Compound & Symmetry & Case & Method & Remark & Maximum zone-center phonon frequency (no LO-TO splitting) [cm^-1] \\
\hline
Hg5S4Te & I-4 & - & Stillinger-Weber (force field) & without LO-TO splitting & 344 \\
CdPbSn2Te4 & P2/m & at the lattice parameters of MgPbSn2Te4 & PET-OMAD-S (machine-learned potential) & without LO-TO splitting & 119 \\
ReIr5 & Cmmm & - & DFT-PBEsol & without LO-TO splitting & 207 \\
Cs4BeSb2 & R-3m & - & MACE-MPA-0 (machine-learned potential) & without LO-TO splitting & 754 \\
Hf3TaP4 & P3m1 & - & DFT (r2SCAN) & without LO-TO splitting & 408 \\
CaO2 & Pna2_1 & - & DFT (r2SCAN) & without LO-TO splitting & 889 \\
Pd3In & Pm-3m & uniaxial strain ∥ [110]: +1.6%, transverse dimensions constant & DFT-PBEsol & without LO-TO splitting & 198 \\
Mg2PtSn & P6_3/mmc & - & DFT-PBEsol & without LO-TO splitting & 303 \\
NiAs-type PtSn & - & (0001) biaxial strain, ε = +0.75% & SG4 & without LO-TO splitting & 195 \\
GaCu3 & Pm-3m & - & HSEsol & without LO-TO splitting & 230 \\
CsRb2ReO4 & I-4 & +2.4% biaxial strain in the (001) plane & DFT-PBEsol & without LO-TO splitting & 838 \\
LiPtGa & P63/mmc & on the lattice of ZrPtGa & hybrid DFT (HSE06) & without LO-TO splitting & 321 \\
Na2CdSnSTe3 & Cm & at the lattice parameters of Na2ZnSnSTe3 & DFT (r2SCAN) & without LO-TO splitting & 329 \\
Sr4Zn & Pm-3m & - & hybrid DFT (HSE06) & without LO-TO splitting & 146 \\
LiHg2BSe4 & I-4 & (001) biaxial strain, ε = +1.5% & DFT-PBEsol & without LO-TO splitting & 562 \\
CsSnCl2Br & Cm & - & PBEsol+D3 & without LO-TO splitting & 125 \\